Compound; Symmetry; Case; Functional; Remark; Result
Mg2FeGa3; P6_3/mmc; neutral H in an interstitial position (H_{i}), 36 atoms per supercell; SOGGA11; -; "D(E) averaged from about 0.4 eV below to about 0.4 eV above E_F 0.582 states/eV per atom; near-E_F spin polarization -19.80 %; total magnetization of the cell 5.505 Bohr magnetons; maximum local spin moment 1.183 Bohr magnetons"
L12 VCo3; -; Pb at the Co position (Pb_{Co}), sublattice concentration 1/24; DFT (PBEsol); -; D(E) averaged from about 0.4 eV below to about 0.4 eV above E_F 0.973 states/eV per atom
Au6Zn8Sn; R-3; Co at the Zn position (Co_{Zn}) (6-fold site), sublattice concentration 1/16; vdW-DF; -; "D(E) averaged from about 0.4 eV below to about 0.4 eV above E_F 0.376 states/eV per atom; near-E_F spin polarization -26.92 %; total magnetization of the cell 1.653 Bohr magnetons; maximum local spin moment 1.669 Bohr magnetons"
TiNi4Cu; F-43m; -; hybrid DFT (HSE06); -; D(E) averaged from about 0.4 eV below to about 0.4 eV above E_F 0.425 states/eV per atom
Ir4Co; I4/m; -; DFT (r2SCAN); -; "D(E) averaged from about 0.4 eV below to about 0.4 eV above E_F 0.913 states/eV per atom; near-E_F spin polarization -11.34 %; maximum local spin moment 1.979 Bohr magnetons"
WRu5Si4; P4/mmm; neutral Ru vacancy (V_{Ru}) (8-fold site), 40 atoms per supercell; DFT (r2SCAN); -; D(E) averaged from about 0.4 eV below to about 0.4 eV above E_F 0.335 states/eV per atom
Zr3V2Ge3; P6_3/mcm; neutral native Zr interstitial (Zr_{i}), 32 atoms per supercell; DFT (PBEsol); -; D(E) averaged from about 0.4 eV below to about 0.4 eV above E_F 0.625 states/eV per atom
Cu2In3Ga; P-4m2; -; DFT (LDA); -; D(E) averaged from about 0.4 eV below to about 0.4 eV above E_F 0.322 states/eV per atom
TiMoSe3Te; P3m1; -; vdW-DF3-opt2; -; D(E) averaged from about 0.4 eV below to about 0.4 eV above E_F 0.398 states/eV per atom
Ba2Pt6GaAs; R-3m; neutral Pt vacancy (V_{Pt}), 30 atoms per supercell; hybrid DFT (HSE06); -; D(E) averaged from about 0.4 eV below to about 0.4 eV above E_F 0.258 states/eV per atom
Sr2RhPt3Si4; P-4m2; neutral native Rh interstitial (Rh_{i}), 30 atoms per supercell; BEEF-vdW; -; D(E) averaged from about 0.4 eV below to about 0.4 eV above E_F 0.474 states/eV per atom
MnCo4Te6; R-3; -; hybrid DFT (HSE06); not the ground state; "D(E) averaged from about 0.4 eV below to about 0.4 eV above E_F 0.327 states/eV per atom; near-E_F spin polarization 43.97 %; maximum local spin moment 4.209 Bohr magnetons"
AuAgPd2In; Cm; -; MS1; -; D(E) averaged from about 0.4 eV below to about 0.4 eV above E_F 0.463 states/eV per atom
BaLa2Se3; P-3m1; neutral Ba on the La site (Ba_{La}), 24 atoms per supercell; SG4; -; D(E) averaged from about 0.4 eV below to about 0.4 eV above E_F 0.398 states/eV per atom
CaNb11Au4; Immm; close pair; r²SCAN+SOC; -; D(E) averaged from about 0.4 eV below to about 0.4 eV above E_F 0.989 states/eV per atom
Ge3Sb2Se3Te3; P1; -; rVV10; doubtful: the average over energy may be far from the value at the Fermi level itself, and can even change the other way; D(E) averaged from about 0.4 eV below to about 0.4 eV above E_F 0.239 states/eV per atom
Cu6BiAsS8; F-43m; -; SCAN; -; D(E) averaged from about 0.4 eV below to about 0.4 eV above E_F 0.486 states/eV per atom
MoP; P3m1; -; DFT (PBEsol); -; D(E) averaged from about 0.4 eV below to about 0.4 eV above E_F 0.401 states/eV per atom
La9In3C2; P-3m1; neutral N interstitial, 28-atom cell; DFT (PBEsol); -; D(E) averaged from about 0.4 eV below to about 0.4 eV above E_F 0.730 states/eV per atom
gamma-Ti3O5; C2/c; Se at the O position (Se_{O}) (site 1 of 3), sublattice concentration 1/20; hybrid DFT (HSE06); doubtful: the average over energy may be far from the value at the Fermi level itself, and can even change the other way; D(E) averaged from about 0.4 eV below to about 0.4 eV above E_F 0.256 states/eV per atom
SrScSb; I4/mmm; Hf at the Sc position (Hf_{Sc}), sublattice concentration 1/10; HISS; -; D(E) averaged from about 0.4 eV below to about 0.4 eV above E_F 0.676 states/eV per atom
In5Sn3; P4/mmm; -; DFT (PBEsol); -; D(E) averaged from about 0.4 eV below to about 0.4 eV above E_F 0.467 states/eV per atom
MgZr9In2; P4/mmm; Ca at the Mg position (Ca_{Mg}), sublattice concentration 1/4; DFT (r2SCAN); -; D(E) averaged from about 0.4 eV below to about 0.4 eV above E_F 0.952 states/eV per atom
Ti4CuAl3; P4/mmm; -; DFT (PBEsol); -; D(E) averaged from about 0.4 eV below to about 0.4 eV above E_F 0.899 states/eV per atom
WPt5; Cmmm; neutral Pt vacancy (V_{Pt}) (site 1 of 3), 36 atoms per supercell; DFT (r2SCAN); -; D(E) averaged from about 0.4 eV below to about 0.4 eV above E_F 0.784 states/eV per atom
rock salt ZrC; Fm-3m; -; BEEF-vdW; -; D(E) averaged from about 0.4 eV below to about 0.4 eV above E_F 0.157 states/eV per atom
Hf2Ge; I4/mcm; Au at the Ge position (Au_{Ge}), sublattice concentration 1/8; HSE12s; -; D(E) averaged from about 0.4 eV below to about 0.4 eV above E_F 0.472 states/eV per atom
CrZn6; I4/mmm; Al substituting for Zn (site 1 of 2), 1 in 24; hybrid DFT (HSE06); -; "D(E) averaged from about 0.4 eV below to about 0.4 eV above E_F 0.253 states/eV per atom; near-E_F spin polarization -3.67 %; total magnetization of the cell 0.302 Bohr magnetons; maximum local spin moment 3.357 Bohr magnetons"
NbW2MoCo8; P-4m2; Ti substituting for W, 1 in 4; r²SCAN+rVV10; -; "D(E) averaged from about 0.4 eV below to about 0.4 eV above E_F 1.056 states/eV per atom; near-E_F spin polarization -20.75 %; total magnetization of the cell 29.72 Bohr magnetons; maximum local spin moment 1.835 Bohr magnetons"
Au6Ag15Zn11Ni; Cm; -; DFT (PBEsol); -; D(E) averaged from about 0.4 eV below to about 0.4 eV above E_F 0.294 states/eV per atom
Co5CuAl6; Cmmm; Mn at the Co position (Mn_{Co}) (site 3 of 3), 10% Mn-doped; BEEF-vdW; -; "D(E) averaged from about 0.4 eV below to about 0.4 eV above E_F 0.517 states/eV per atom; near-E_F spin polarization 10.80 %; maximum local spin moment 0.315 Bohr magnetons"
Zr5InPb3; P6_3/mcm; Na at the Zr position (Na_{Zr}) (7-fold site), sublattice concentration 1/20; hybrid DFT (HSE06); -; D(E) averaged from about 0.4 eV below to about 0.4 eV above E_F 0.537 states/eV per atom